| Compound | Symmetry | Case | Functional | Result |
|---|---|---|---|---|
| CSi7 | Pm, monoclinic | -3% uniaxial strain along [100] | DFT (r2SCAN) | longest C bond length in the first coordination shell 2.088 Å; average transverse strain 0.439 % |
| SnSi3C2Ge2 | Pmm2, orthorhombic | -1.2% biaxial strain in the (100) plane | DFT (PBEsol) | longest C bond length in the first coordination shell 2.032 Å; ε⊥ (normal to the (100) plane) 0.886 % |
| Ta3VC4 | P2_1/m, monoclinic | -2% biaxial strain in the (001) plane | DFT (PBEsol) | longest C bond length in the first coordination shell 2.220 Å; ε⊥ (normal to the (001) plane) 1.444 % |
| SiC | Imm2 | -1.5% biaxial strain in the (001) plane | DFT (PBE) | longest C bond length in the first coordination shell 1.620 Å; ε⊥ (normal to the (001) plane) 0.805 % |
| Si8C3Ge5 | Cm, monoclinic | +1.2% biaxial strain in the (001) plane | DFT (PBEsol) | longest C bond length in the first coordination shell 2.131 Å; ε⊥ (normal to the (001) plane) -2.825 % |
| Fe2Co2BC | Pm, monoclinic | +1.5% uniaxial strain along [100] | DFT (PBEsol) | longest C bond length in the first coordination shell 1.918 Å; average transverse strain -0.638 % |
| PbGeCO6 | P2, monoclinic | at 7.5 GPa | DFT (PBE) | longest C bond length in the first coordination shell 1.392 Å; ΔV/V0 -10.71 % |
| Co3C | Pnma | -2.4% uniaxial strain along [100] | DFT (PBEsol) | longest C bond length in the first coordination shell 1.958 Å; average transverse strain 0.844 % |
| ZrTa2W3C6 | Cm, monoclinic | +0.8% uniaxial strain along [010] | DFT (PBE) | longest C bond length in the first coordination shell 2.353 Å; average transverse strain -0.243 % |
| HfTa4C5 | Immm | - | DFT (r2SCAN) | longest C bond length in the first coordination shell 2.275 Å |
| C2Si3 | Cm, monoclinic | -1.2% uniaxial strain along [100] | DFT (PBEsol) | longest C bond length in the first coordination shell 1.926 Å; average transverse strain 0.340 % |
| Ti4Mo4C5 | Cm, monoclinic | +1% biaxial strain in the (010) plane | DFT (PBE) | longest C bond length in the first coordination shell 2.183 Å; ε⊥ (normal to the (010) plane) -0.632 % |
| Si5C7 | Amm2 | - | rev-vdW-DF2 | longest C bond length in the first coordination shell 1.759 Å |
| WSiC2 | Pmn2_1, orthorhombic | +2.25% biaxial strain in the (010) plane | DFT (PBEsol) | longest C bond length in the first coordination shell 2.107 Å; ε⊥ (normal to the (010) plane) -1.978 % |
| SnSi5C6 | C2, monoclinic | +0.8% biaxial strain in the (100) plane | DFT (r2SCAN) | longest C bond length in the first coordination shell 2.135 Å; ε⊥ (normal to the (100) plane) -0.223 % |
| GeSiCSn | Pmn2_1, orthorhombic | +2% uniaxial strain along [001] | DFT (PBEsol) | longest C bond length in the first coordination shell 1.882 Å; average transverse strain -0.576 % |
| TaWC2 | Pmm2, orthorhombic | -1% biaxial strain in the (001) plane | DFT (r2SCAN) | longest C bond length in the first coordination shell 2.265 Å; ε⊥ (normal to the (001) plane) 0.666 % |
| Zn6B2C3O3 | Pmm2, orthorhombic | at 9 GPa | DFT (PBE) | longest C bond length in the first coordination shell 2.493 Å; ΔV/V0 -11.21 % |
| Nb2CN | Pmmm, orthorhombic | +2.25% uniaxial strain along [010] | DFT (PBE) | longest C bond length in the first coordination shell 2.242 Å; average transverse strain -0.567 % |
| CsB2C6 | Amm2, orthorhombic | - | DFT (PBE) | longest C bond length in the first coordination shell 1.538 Å |
| Ti8CN3 | C222, orthorhombic | +2.4% biaxial strain in the (001) plane | DFT (r2SCAN) | longest C bond length in the first coordination shell 2.101 Å; ε⊥ (normal to the (001) plane) -1.716 % |
| Ta2W2CN3 | Imm2 | - | DFT (r2SCAN) | longest C bond length in the first coordination shell 2.221 Å |
| Sn2Si4C3Ge3 | Cm, monoclinic | -1.2% biaxial strain in the (010) plane | DFT (r2SCAN) | longest C bond length in the first coordination shell 2.265 Å; ε⊥ (normal to the (010) plane) 0.706 % |